First-principles data

## La₈As₃P₃N (R3̄m, #166), As_P (q = 0), 30-atom simulation cell
GGA-PBEsol results
mean density of states in a window of roughly ±0.4 eV centred on E_F: 0.571 states/eV per atom

## Zr₄CuC₂N (R3̄m, #166), V_C (q = 0), 32-atom simulation cell
HSE results
remark: doubtful: the cells may differ in a second way, such as a distortion that only some of them made, so their differences needn't come from the stated change
mean density of states in a window of roughly ±0.4 eV centred on E_F: 0.383 states/eV per atom